hydroxylated monoclinic HfO2(001) surface bearing 7.6 bridging OH/nm², after 0.9 OH/nm² were substituted by Cl, cell area 1.05 nm²; rev-vdW-DF2//r2SCAN+rVV10; surface-modification-induced change in vacuum level relative to the electrostatic potential at the slab center 0.32 eV
initially bare Ge(100), with buckled dimers (p(2×2)), after adsorbing 6.3 O per nm², 1.28 nm² cell; rev-vdW-DF2//r2SCAN+rVV10 (remark: a rebuilt layer, which a real surface needn't reach; r2SCAN+rVV10 missed its lab check on level shifts); surface-modification-induced change in vacuum level relative to the electrostatic potential at the slab center 0.46 eV
rearranged OH-terminated amorphous SiO2 with 0.7 OH/nm² replaced by F, cell area 1.45 nm²; HSE06//r2SCAN+rVV10 (remark: one patch of a glass that a learned potential made); surface-modification-induced change in vacuum level relative to the electrostatic potential at the slab center 0.16 eV
H-terminated Si(111) (one H per top Si atom) with 2.6 HF per nm² adsorbed, cell area 1.15 nm²; HSE06//r2SCAN+rVV10 (remark: a rebuilt layer, which a real surface needn't reach; r2SCAN+rVV10 missed its lab check on level shifts); surface-modification-induced change in vacuum level relative to the electrostatic potential at the slab center 0.55 eV
previously adsorbate-free (-111) face of monoclinic-phase ZrO2 in which 1.5 oxygen atoms per nm² have been exchanged for sulfur, cell area 1.33 nm²; r2SCAN+rVV10; surface-modification-induced change in vacuum level relative to the electrostatic potential at the slab center 0.51 eV
initially bare MgO(100) after substitution of 5.7 O per nm², each by 2 F, cell area 1.41 nm²; r2SCAN+rVV10 (remark: a rebuilt layer, which a real surface needn't reach); surface-modification-induced change in vacuum level relative to the electrostatic potential at the slab center -0.24 eV
HF-treated ZnO(10-10) (wurtzite, bare before treatment, 3.0 molecules adsorbed per nm²), cell area 1.34 nm²; rev-vdW-DF2//r2SCAN+rVV10; surface-modification-induced change in vacuum level relative to the electrostatic potential at the slab center 1.08 eV
initially bare Si0.5Ge0.5(100), with buckled dimers (p(2×2)), after adsorbing 6.5 HCl per nm², cell area 1.23 nm²; HSE06//r2SCAN+rVV10 (remark: a rebuilt layer, which a real surface needn't reach; one random arrangement of the alloy; r2SCAN+rVV10 missed its lab check on level shifts); surface-modification-induced change in vacuum level relative to the electrostatic potential at the slab center 0.42 eV
rearranged OH-terminated amorphous Al2O3 with 5.4 OH/nm² replaced by F, cell area 1.11 nm²; r2SCAN+rVV10 (remark: a rebuilt layer, which a real surface needn't reach; one patch of a glass that a learned potential made); surface-modification-induced change in vacuum level relative to the electrostatic potential at the slab center 1.64 eV
monolayer MoS2, after adsorbing 8.6 O per nm², 1.40 nm² cell; HSE06//r2SCAN+rVV10 (remark: a rebuilt layer, which a real surface needn't reach); surface-modification-induced change in vacuum level relative to the electrostatic potential at the slab center 1.31 eV
initially bare anatase TiO2(101), after replacing 7.8 O per nm² by 2 Cl each, 1.16 nm² cell; RPBE//r2SCAN+rVV10 (remark: a rebuilt layer, which a real surface needn't reach); surface-modification-induced change in vacuum level relative to the electrostatic potential at the slab center 1.42 eV
restructured amorphous InGaZnO4 surface bearing OH groups following uptake of 1.7 HF per nm², cell area 1.16 nm²; rev-vdW-DF2//r2SCAN+rVV10 (remark: a rebuilt layer, which a real surface needn't reach; one patch of a glass that a learned potential made); surface-modification-induced change in vacuum level relative to the electrostatic potential at the slab center 0.02 eV